DFT results

Crystal & Space group & Case & Theory & Remark & Result \\
\hline
amorphous SiO2 with 4.1 OH groups/nm² & - & Si atom (in C6H16NSi; bonded to 2 H and N, and to O of the surface) of reacted SiH3(NiPr2) (split into C6H16NSi (on O) and H (on Si)), coverage 0.69 per nm² & PBEsol ΔSCF on r2SCAN+rVV10 geometries & its lab check passed, but had no case like this; one small patch, and a learned potential made the glass; the surface is metastable, as it has a lower form; other products may be lower & Si 2p3/2 core ionization energy (relative to the vacuum level of the surface with no adsorbate, calibrated using one experimental peak) 107.39 eV; Si 2p3/2 BE shift from the substrate signal -1.20 eV \\
IGZO & R3m, rhombohedral & indium-site tantalum (TaIn), ordered model, charge +2, no free-carrier scattering, 1e20 defects/cm³ & r2SCAN + T-matrix and Boltzmann transport & this method missed its lab check on dopants that give free carriers; the defect's scattering is probably a little low; the real, disordered material conducts heat much less well & in-plane (⊥ c) lattice thermal conductivity at 300 K 21.6 W m⁻¹ K⁻¹; lattice thermal conductivity along the c axis at 300 K 17.2 W m⁻¹ K⁻¹ \\